First-principles data

- clean Cu(100) surface after addition of 1.0 Cl/nm², recoil ejection of Cl from the surface, chlorine at the very top of the slab, attached through 4 Cl–Cu bonds, recoiling perpendicularly outward, 0 K, 1.01 nm² cell: r²SCAN mean length of its Cl-Cu bonds to the surface (before the kick) 2.46 Å, net Bader charge of the kicked chlorine atom prior to recoil -0.58 e, average Bader charge on the bonded Cu neighbours prior to recoil 0.12 e